Simulation summary

formula & system & theory & remark & d_7,8 (cation layers numbered from the higher-E$_{vac}$ surface) [Å] \\
\hline
a free-standing (112) film of 8 cation layers cut from tetragonal (P42/nmc) HfO2 & indexed on a 3.6 × 3.6 × 5.2 Å cell, with 3 HCl taken up on each face per 36 Å² cell & r2SCAN+rVV10 & not checked against measurements; it may have no barrier to the lower form; sensitive to the arrangement of H; only metastable & 1.833 \\
a free-standing (110) film of 8 cation layers cut from monoclinic (P21/c) Hf0.5Zr0.5O2 & Hf and Zr in alternate planes, with 1 × (O replaced by 2 Cl) on each face per 38 Å² cell & r2SCAN+rVV10 & not checked against measurements & 1.447 \\